* hydroxylated (101) face of α-cristobalite SiO2 with 4.9 OH nm⁻² present as single silanols, band of the antisymmetric Al-O stretch of OH bonded to Al (one mode per cell) at the reacting site before the step Al-O-H* + HfCl4 → Al-O-HfCl3* + HCl (earlier: AlMe3 monomer binds at O-H and loses Me as CH4, then H2O replaces the grafted group's Me with OH, releasing CH4 (twice)), 1.6 nm² supercell: r²SCAN+rVV10 (remark: not checked against measurements) infrared intensity (per cell, field normal to the surface) 3.4 km/mol